| formula | space group | system | functional | remark | result |
|---|---|---|---|---|---|
| Co2AgCu | P4mm | - | EAM (force field) | without LO-TO splitting | top optical phonon 271 cm⁻¹ |
| ordered Ge0.5Si0.5O2 | P2_1/c | (001) face, 7.0 Å thin film | GGA-PBEsol | - | electron affinity 4.26 eV |
| FePd (iron palladium) | R-3m | (11-20) face, 6.7 Å thin film | MACE-MPA-0 (machine-learned potential) | - | surface energy 1.66 J/m² |
| Fe2Co2Ni | C2/m | (001) surface, 16.4 Å film | PET-OMat-S (machine-learned potential) | - | surface energy 2.63 J/m² |
| LaRhGe3 | I4mm | (100) surface, 4.4 Å film | LDA | - | work function 4.42 eV |
| NaCoOTe | R3m | (11-20) face, 9.8 Å thin film | GGA-PBEsol | doubtful: the cells may differ in a second way, such as a distortion that only some of them made, so their differences needn't come from the stated change | surface energy -0.17 J/m² |
| layered hexagonal aluminum nitride | P6_3/mmc | neutral N self-interstitial, 48-atom supercell | GGA-PBE | - | largest shift of a host atom 0.682 Å |
| WSTe | Cm | - | r²SCAN+D3(BJ)-ATM | - | calculated band gap 1.00 eV |
| Hf2ZrSi3N8 | P1 | neutral N vacancy (site 8 of 8), vs. pure elements, 28 atoms/cell | GGA-PBE | doubtful: it includes the strain energy of another functional's geometry | defect formation energy 2.97 eV |
| RbAu (rubidium auride) | Pm-3m | (110) face, 11.9 Å thin film | TPSS | - | calculated smallest direct gap 0.982 eV |
| NbSiC2 | P6_3mc | As dopant on a C site (next to 3 Nb and 1 Si), on 1 of 16 sublattice sites | GGA-PBE | doubtful: it includes the strain energy of another functional's geometry | substitution energy 1.27 eV |
| W (tungsten) | - | (110) face, 13.4 Å thin film | GGA-PBEsol | - | density of states within about 0.2 eV of the Fermi level 0.620 states/eV per atom |
| TiSi (titanium monosilicide) | Cmmm | (010) face, 4.2 Å thin film | GGA-PBE | - | density of states within about 0.2 eV of the Fermi level 0.528 states/eV per atom |
| RuIn3 | P4_2/mnm | (001) face, 3.6 Å thin film | r²SCAN | - | surface energy 1.32 J/m² |
| ordered Hf0.5Ti0.5N | P4/nmm | (100) face, 7.8 Å thin film | GGA-PBEsol | doubtful: it includes the strain energy of another functional's geometry | surface energy 3.03 J/m² |
| WNb2VO8 | Pmmm | - | MACE-MPA-0 (machine-learned potential) | doubtful: it relaxed to a cell whose proportions differ from the given one's by over 8% | volume 12.1 Å³ per atom |